DFT results

Calculations on an O₂ molecule at an interstitial site in amorphous InGaZnO with an In:Ga:Zn ratio of 1:3:6 (charge -1, as a superoxide ion, with O bonded to Zn at 2.26 Å, In at 2.43 Å, and O bonded to Zn at 2.07 Å) with r2SCAN (remark: a learned potential made the glass) yield an O–O bond length of 1.339 Å, a highest harmonic vibrational frequency of the defect atoms (host fixed) of 1074 cm^-1 and a mean Bader charge on those oxygen atoms of -0.43 e.
With r2SCAN, we obtain for an O atom (bonded to 2 In and 2 Zn at 2.03 to 2.30 Å) in low-density amorphous InGaZnO₄ (5.24 g/cm³) (defect-free quenched configuration #2) (remark: such values missed their lab check; a learned potential made the glass; the sign means little, as η is near 1) an electric quadrupole coupling constant C_Q of the O-17 nucleus of 2.08 MHz and an electric field gradient asymmetry parameter of 0.97.
Calculations on a S-on-P substitution (S_{P}) in zinc-blende BP in F4̄3m, #216 (BTE-RTA, T = 300 K, q = +1, n_def = 1e20 cm⁻³, carrier-phonon scattering not included) with PBEsol (partly with r²SCAN force constants) + T-matrix and Boltzmann transport (remark: the same calculation in r2SCAN missed its lab check on dopants that give free carriers) yield a vibrational frequency below which modes carry 50% of the phonon heat flux of 5.3 THz and a phonon mean-free-path threshold below which 50% of heat conduction occurs of 680 nm.
Calculations on initially bare NiO(100), after replacing 5.8 O per nm² by 2 Cl each (1.38 nm² cell) with r²SCAN+rVV10 (remark: a rebuilt layer, which a real surface needn't reach; from a provisional projection) yield an ICOHP(Cl-Ni), mean for added Cl bonded to 3 Ni of -1.46 eV and a mean chlorine–nickel bond order (ICOBI) for added chlorine bound to 3 Ni of 0.24.
Calculations on Ir(MeCp)(chd) adsorbed on Ir(111) precovered with 5.6 NH per nm² (1.61 nm² cell, chd: 1,3-cyclohexadiene) with rev-vdW-DF2 (remark: this method missed its lab check on clean surfaces; the layer has a lower arrangement that the search missed; the search may have missed a lower arrangement of the layer) yield a binding energy to the surface (negative if bound) of -0.98 eV.
With CCSD(T)//ωB97X-D3(BJ), we obtain for H⁺ fragment ion production via e⁻ + SeHI → SeI + H⁺ + 2e⁻ in the gas phase (remark: not checked against measurements) a minimum energy thermochemically required for the reaction at 0 K of 16.54 eV.
Calculations on iPr-dad adsorbed on Co/Si-terminated CoSi(100) precovered with 15.4 Si per nm² (1.56 nm² cell, iPr-dad: 1,4-diisopropyl-1,4-diazabutadiene) with optB88-vdW//rev-vdW-DF2 (remark: the same calculation in rev-vdW-DF2 missed its lab check on clean surfaces; the surface itself rearranges; an adsorbed state may be short-lived; the layer is metastable) yield a binding energy to the surface (negative if bound) of -2.72 eV and a change in adsorption energy relative to the clean surface (positive = weaker binding) of 0.02 eV.
Calculations on the unimolecular decomposition of AlF₂Br(g) to AlF₂(g) and Br(g) with CCSD(T)//ωB97X-D3(BJ) (remark: not checked against measurements) yield a D_0 of 4.28 eV.